[r2SCAN+rVV10] shorted metal-ferroelectric-metal structure of Pca2_1 Hf0.5Zr0.5O2(001) with W(110) as top and bottom electrodes, 8 cation planes thick, ordered alloy, epitaxially strained bcc W, ideally abrupt interfaces, single polar domain, polarization with cubic fluorite as zero, directed toward the top, extra H atom between bottom-counted cation planes 4 and 5, one per 79 Å², neutral (remark: not checked against measurements): hydrogen insertion energy referenced to H2 at 0 K, uncorrected = 1.03 eV, electrons transferred from defect to bottom-electrode atoms (Bader) = 0.12, ΔNe (Bader, defect to top electrode's own atoms) = 0.09, Bader charge of the added H = 0.60 e
[LDA on r2SCAN+rVV10 geometries] a shorted capacitor of wurtzite Al0.67Sc0.33N (0001) between Ti-ended TiN(111) electrodes, 8 cation planes thick, ordered alloy with zigzag chains of the rarer cation, rock-salt TiN strained to fit the film, abrupt single-domain model, polarized from bottom to top, with one added H atom in the layer of cation plane 7 from the bottom, one per 55 Å², neutral cell (remark: not checked against measurements; the electrode is strained by up to 5.6%): hydrogen insertion energy referenced to H2 at 0 K, uncorrected = 0.54 eV